[PBEsol] Ca2 O1 S1 in R-3m: Debye temperature from elastic constants = 512.9 K
[PBEsol] Ge1 Pb5 Sn2 in Pm: mass density = 7.513 g/cm^3, average distance from each atom to its closest neighbor = 2.810 Å, unit-cell parameter a = 8.173 Å, lattice constant b = 4.695 Å, lattice constant c = 8.219 Å, ∠(a, c) of the conventional cell = 109.4 °